Calculated properties

- adsorbate-free Si(100) reconstructed p(2×2) with buckled dimers, reaction HfCl4 → HfCl3* + Cl* (dissociative adsorption), 1.18 nm² slab cell: HSE06-D3(BJ)//r²SCAN+rVV10 (remark: not checked against measurements; a more strongly bound state lies off this path) energy of adsorption before reaction, with negative values for bound states -1.50 eV
- clean (001) facet of m-HfO2, etch step SF6(g) → 2 F (each on 2 Hf) + SF4 (on 1 O), with the surface's O-Hf formed, and Hf-O parted (SF6 breaking its S-F bond), lateral cell area of 1.06 nm²: rev-vdW-DF2//r²SCAN+rVV10 (remark: not checked against measurements; the surface is metastable, as it has a lower form) energy of adsorption before the reaction step (negative if bound) -0.24 eV, reaction energy referenced to the separated reactants -3.20 eV
- GaN (0001) slab carrying 0.75 Cl per top Ga, ligand transfer Cl* + Hhfac → hfac* + HCl, which hands hfac to a top Ga atom (originally bonded to 3 N and 2 Cl), lateral cell area of 1.05 nm²: HSE06-D3(BJ)//r²SCAN+rVV10 (remark: not checked against measurements; the polar slab has an unscreened field) energy of adsorption before the reaction step (negative if bound) -0.44 eV, overall reaction energy for the lowest-energy surface structure found, separated reactants to separated products 0.47 eV
- SiO2(101) (α-cristobalite, 4.9 single silanols/nm²), reaction Sn-O-H* + LaCp3 → Sn-O-La(C5H5)2* + CpH (next cycle's ligand exchange; following O-H* + SnCl4 → O-SnCl3* + HCl and then O-SnCl3* + H2O → O-SnCl2(OH)* + HCl and then O-SnCl2(OH)* + H2O → O-SnCl(OH)2* + HCl and then O-SnCl(OH)2* + H2O → O-Sn(OH)3* + HCl; the grafted Sn is bonded to one O and one OH of the surface), periodic cell with a 1.63 nm² cross section: RPBE//r²SCAN+rVV10 (remark: not checked against measurements; the starting surface has a lower form) energy change on reactant adsorption (adsorbed minus separated) 0.19 eV, ΔE_rxn (separated reactants → separated products) 0.13 eV, E_rxn at the preferred site among those considered (non-interacting reactants to non-interacting products) -0.23 eV, reaction energy ΔEr before product desorption, referenced to the separated reactants 0.18 eV, energy of desorption of the volatile reaction product -0.04 eV
- (0001)-oriented beta-Si3N4 with surface concentrations of 6.0 NH2/nm2 and 6.0 NH/nm2, reaction N-H* + SnMe4 → N-SnMe3* + CH4 (first ligand exchange), periodic cell with a 1.50 nm² cross section: HSE06-D3(BJ)//r²SCAN+rVV10 with a CCSD(T) cluster correction (remark: not checked against measurements) energy change on reactant adsorption (adsorbed minus separated) -0.55 eV, ΔE_rxn (separated reactants → separated products) -0.80 eV, reaction energy ΔEr before product desorption, referenced to the separated reactants -0.97 eV, energy of desorption of the volatile reaction product 0.17 eV
- fluorinated (-111)-oriented slab of monoclinic ZrO2 with 18.0 × 10¹⁴ fluorine atoms per cm², ligand transfer F* + HCOOH → HCOO* + HF, which hands HCOO to a top Zr atom (originally bonded to 5 F and 3 O), lateral cell area of 1.33 nm²: r²SCAN+rVV10 (remark: not checked against measurements; the starting site has a lower form; the surface is metastable, as it has a lower form) energy of adsorption before the reaction step (negative if bound) -1.23 eV, ΔE from separated reactants to adsorbed products, prior to desorption -0.41 eV, overall reaction energy for the lowest-energy surface structure found, separated reactants to separated products -0.42 eV
- clean (111)A surface of GaAs with 2×2 reconstruction, reaction PH3(g) → PH2* + H* (dissociative adsorption; PH2 goes to the Ga atom and H to the As atom) at two bonded surface atoms (bare Ga and bare As), 1.66 nm² slab cell: rev-vdW-DF2//r²SCAN+rVV10 (remark: not checked against measurements) energy of adsorption before reaction, with negative values for bound states -0.42 eV, energy of reaction, from isolated reactants to product -0.11 eV
- (2×1)-reconstructed Si0.5Ge0.5(100) surface with each dimer atom terminated by one hydrogen atom, etch step (*Ge)(*Si)(*SiH)GeH + HF(g) → (*Ge)(*SiH)GeHF + *SiH (HF breaking the Ge-Si back bond), reacting Ge (pre-reaction bonds Ge–H 1.54, Ge–Si 2.40/2.46, Ge–Ge 2.44 Å), 2.40 Å bond broken, 1.22 nm² slab cell: rev-vdW-DF2//r²SCAN+rVV10 (remark: not checked against measurements; one random arrangement of the alloy) energy change on adsorption of the intact reactant (negative if bound) -0.20 eV, ΔE_rxn from isolated reactants to product 0.24 eV
- hydroxylated bixbyite In2O3(111), with 3.4 bridging OH per nm², reaction O-H* + SiCl4 → O-SiCl3* + HCl (first ligand exchange), 1.78 nm² cell: rev-vdW-DF2//r²SCAN+rVV10 (remark: not checked against measurements; includes a rearrangement of the surface) energy change on reactant adsorption (adsorbed minus separated) -1.23 eV
- ML MoS2 with 1/16 of its upper-layer S sites vacant, etch step PF3(g) → F (on 2 Mo) + PF2 (near the surface, with no covalent bond to it) (PF3 breaking its P-F bond), periodic slab with a lateral area of 1.40 nm²: RPBE//r²SCAN+rVV10 (remark: not checked against measurements) energy change on adsorption of the intact reactant (negative if bound) 0.12 eV, ΔE_rxn from isolated reactants to product 1.82 eV
- glassy AlOF, ligand transfer F* + Al(C2H5)3 → C2H5* + AlF(C2H5)2, which hands C2H5 to a top Al atom (originally bonded to 4 F and 2 O), lateral cell area of 1.39 nm²: r²SCAN+rVV10 (remark: not checked against measurements; one site of one small amorphous model; the starting site has a lower form) energy of adsorption before the reaction step (negative if bound) -1.46 eV, ΔE_rxn (separated reactants → separated products) 0.19 eV, ΔE from separated reactants to adsorbed products, prior to desorption -1.44 eV, energy to desorb the gaseous product 1.63 eV
- bare TiN(111), ending in Ti, etch step CH3Cl(g) → CH3 (on 3 Ti) + Cl (on 3 Ti) (CH3Cl breaking its C-Cl bond), 0.93 nm² cell: r²SCAN+rVV10 (remark: not checked against measurements; its electronic state is in doubt; r2SCAN+rVV10's magnetism here may be an artefact) energy of adsorption before the reaction step (negative if bound) -0.71 eV, reaction energy referenced to the separated reactants -4.78 eV
- bare tetragonal W2N(001), of the β-Mo2N type, etch step *W + *NH2 + HF(g) → *W-F + NH3(g) (HF turning NH2 into NH3; once the site has reacted with 2 HF), lateral cell area of 1.46 nm²: RPBE//r²SCAN+rVV10 (remark: not checked against measurements; its electronic state is in doubt; the surface is metastable, as it has a lower form) energy of adsorption before the reaction step (negative if bound) -0.25 eV, ΔE_rxn (separated reactants → separated products) 0.25 eV, ΔE from separated reactants to adsorbed products, prior to desorption -1.05 eV
- otherwise H-covered diamond(001)-2×1, reaction H(g) + SiH2Cl* → SiH2* + HCl(g) (abstraction by a radical) at a surface C atom, a neighbouring C bears H, 1.01 nm² cell: HSE06-D3(BJ)//r²SCAN+rVV10 (remark: not checked against measurements) energy of adsorption before reaction, with negative values for bound states -0.03 eV, ΔE_rxn from the separated reactants to the separated products 0.31 eV, energy of the adsorbed products relative to the separated reactants, before desorption 0.14 eV, desorption energy of the volatile product 0.17 eV
- bare zinc-blende ZnS(110), etch step Br2(g) → Br (on 1 S) + Br (on 2 Zn) (Br2 breaking its Br-Br bond), 1.22 nm² cell: HSE06-D3(BJ)//r²SCAN+rVV10 (remark: not checked against measurements) energy of adsorption before the reaction step (negative if bound) -0.85 eV, reaction energy referenced to the separated reactants -0.58 eV
- Ni (111) surface, no adsorbates, etch step CH3F(g) → CH3 (on 3 Ni) + F (on 3 Ni) (CH3F breaking its C-F bond), lateral cell area of 0.83 nm²: RPBE//r²SCAN+rVV10 (remark: not checked against measurements) energy of adsorption before the reaction step (negative if bound) 0.25 eV, reaction energy referenced to the separated reactants -0.16 eV